formula & symmetry & system & method & result \\
\hline
Nb3Te & Pm-3n & - & PBEsol+DMFT & long-time d-shell moment in the paramagnet (maximum over sites) 0.040 Bohr magnetons; largest instantaneous d-electron local moment 1.737 Bohr magnetons; m*/m$_{band}$ 1.100 \\
cobalt silver sulfide Co$_{2}$AgS$_{4}$ & Fd$\bar{3}$m & at 7.5 GPa & PBEsol+DMFT & long-time d-shell moment in the paramagnet (maximum over sites) 0.075 Bohr magnetons; largest instantaneous d-electron local moment 1.304 Bohr magnetons; m*/m$_{band}$ 1.108 \\
NiTeBr & C2/m & - & PBEsol+DMFT & long-time d-shell moment in the paramagnet (maximum over sites) 0.176 Bohr magnetons; largest instantaneous d-electron local moment 1.010 Bohr magnetons; m*/m$_{band}$ 1.325 \\
Mn-Co compound MnCo$_{3}$ & P6$_{3}$/mmc & biaxial ε$_{∥}$ = +2%, (0001) plane & PBEsol+DMFT & long-time d-shell moment in the paramagnet (maximum over sites) 1.365 Bohr magnetons; largest instantaneous d-electron local moment 2.451 Bohr magnetons; m*/m$_{band}$ 2.060 \\
Fe-Al compound Fe$_{5}$Al$_{3}$ & Cmmm & ε_[001] = -1.5%, uniaxial & PBEsol+DMFT & long-time d-shell moment in the paramagnet (maximum over sites) 2.048 Bohr magnetons; largest instantaneous d-electron local moment 2.430 Bohr magnetons \\
hafnium vanadium sulfide Hf$_{2}$VS$_{6}$ & R$\bar{3}$ & at 3 GPa & PBEsol+DMFT & long-time d-shell moment in the paramagnet (maximum over sites) 1.042 Bohr magnetons; largest instantaneous d-electron local moment 1.924 Bohr magnetons; m*/m$_{band}$ 1.904 \\
scandium manganese silver carbide Sc$_{2}$MnAgC & P4/mmm & under +1.5% shear between [001] and [110] & PBEsol+DMFT & long-time d-shell moment in the paramagnet (maximum over sites) 2.527 Bohr magnetons; largest instantaneous d-electron local moment 2.959 Bohr magnetons \\
HfV2CrC4 & R3m & - & PBEsol+DMFT & long-time d-shell moment in the paramagnet (maximum over sites) 0.707 Bohr magnetons; largest instantaneous d-electron local moment 2.008 Bohr magnetons; m*/m$_{band}$ 1.417 \\
Ir2Co3Rh & Pmm2 & - & PBEsol+DMFT & long-time d-shell moment in the paramagnet (maximum over sites) 0.860 Bohr magnetons; largest instantaneous d-electron local moment 1.688 Bohr magnetons; m*/m$_{band}$ 1.854 \\
Fe-Co-Pt compound FeCoPt$_{6}$ & I4/mmm & - & PBEsol+DMFT & long-time d-shell moment in the paramagnet (maximum over sites) 2.898 Bohr magnetons; largest instantaneous d-electron local moment 3.059 Bohr magnetons \\
HfZr2NbO8 & I4/mmm & - & PBEsol+DMFT & long-time d-shell moment in the paramagnet (maximum over sites) 0.934 Bohr magnetons; largest instantaneous d-electron local moment 1.482 Bohr magnetons \\
strontium vanadium oxide SrV$_{3}$O$_{8}$ & P2$_{1}$/m & - & PBEsol+DMFT & long-time d-shell moment in the paramagnet (maximum over sites) 0.915 Bohr magnetons; largest instantaneous d-electron local moment 1.593 Bohr magnetons \\